Simulation summary

We ran r2SCAN on the (120) face of Ca$_{3}$O$_{12}$SrTi$_{4}$ (Pm) and found that its surface energy per unit area is 1.27 J/m^2. When the (10$\bar{1}$0) face of Cr$_{2}$Ge$_{3}$Ti$_{3}$ (P6$_{3}$/mcm) is calculated with r2SCAN, the surface energy per unit area is 1.56 J/m^2. We ran r2SCAN+rVV10 on the (101) face of Br$_{23}$Cs$_{8}$Pb$_{8}$Tl (Cm) and found that its surface energy per unit area is 0.22 J/m^2. We ran r2SCAN on the (100) face of Hf$_{2}$N$_{3}$O$_{2}$Ta (Cmcm) and found that its surface energy per unit area is 1.23 J/m^2. We ran r2SCAN on the (110) face of HfO$_{32}$Rb$_{32}$Ti$_{7}$ (P1) and found that its surface energy per unit area is 0.34 J/m^2. We ran r2SCAN on the (111) face of Ge$_{11}$Sr$_{20}$ (Amm2) and found that its surface energy per unit area is 0.58 J/m^2. We ran r2SCAN+rVV10 on the (01$\bar{1}$) face of AgHgI$_{2}$ (P$\bar{1}$) and found that its surface energy per unit area is 0.25 J/m^2. We ran r2SCAN on the (211) face of As$_{4}$Ba$_{2}$GaTa (I$\bar{4}$) (remark: may be polar) and found that its surface energy per unit area is 0.49 J/m^2. We ran r2SCAN on the (111) surface of TiAl2Si (P42/mmc) and found that its surface energy per unit area is 1.44 J/m^2. When the (010) face of Cd$_{3}$SnTe$_{5}$ (P1) is calculated with r2SCAN+rVV10, the surface energy per unit area is 0.42 J/m^2. We ran r2SCAN on the (11$\bar{2}$0) face of Ni$_{2}$Sn (P6$_{3}$/mmc) (ISPIN = 1) and found that its surface energy per unit area is 1.19 J/m^2. We ran r2SCAN+rVV10 on the (100) face of Ba$_{2}$CaH$_{6}$ (Cmce) and found that its surface energy per unit area is 0.33 J/m^2.